DFT results

Cr$_{3}$W$_{5}$ [Im$\bar{3}$m] | PET-OMat-S (machine-learned potential) | ΔH$_{f}$: 0.06 eV per atom
Pt$_{2}$S$_{3}$Se [Pm], on the lattice of Sn2S3Se | r2SCAN+rVV10 (remark: without LO-TO splitting) | highest Γ-point phonon frequency: 324 1/cm
NbCoRuSi$_{2}$ [I$\bar{4}$m2] | DFT-LDA (remark: doubtful: it includes the strain energy of another functional's geometry) | ΔH$_{f}$: -0.51 eV per atom
La2PdCuGe2 [P-6m2] | MS-PBEl | electronic density of states near the Fermi level (within about 0.2 eV): 0.531 states/eV per atom
YAlO$_{3}$ perovskite | HSE06 hybrid DFT | calculated VBM–CBM gap: 7.37 eV
InAlS$_{3}$ [C2/m] | BEEF-vdW | calculated smallest valence-to-conduction band gap at the same k-point: 1.613 eV
K$_{2}$SnH$_{6}$ [P$\bar{3}$m1] | DFT (PBEsol) (remark: doubtful) | average high-frequency dielectric constant: 3.888 | direction-averaged n(0): 1.972
Ta$_{2}$PtTi$_{3}$ [R$\bar{3}$m] | DFT-LDA | electronic density of states near the Fermi level (within about 0.2 eV): 0.730 states/eV per atom